Be3CdZn2Te6 (P3m1) | DFT (LDA) | electron band mass: 0.13 mₑ
MgAs₄O₈ (P-1) | PBEsol+D3(BJ) | electron band mass: 0.95 mₑ
Rb2SeBr4 (I4/mmm) | DFT (LDA) | electron band mass: 0.64 mₑ
In5GaP6 (P31m) | DFT-PBEsol | electron band mass: 0.06 mₑ
BiSbGeO₅ (Cm) | DFT-PBEsol (remark: doubtful) | electron band mass: 0.53 mₑ
K₃Na₆As₂P (Immm) | DFT-r2SCAN | electron band mass: 0.14 mₑ
MgZnHgCl₆ (Cm) | r2SCAN+rVV10 | electron band mass: 0.58 mₑ
YGa₂AlN₄ (Pmm2) | rVV10 | electron band mass: 0.22 mₑ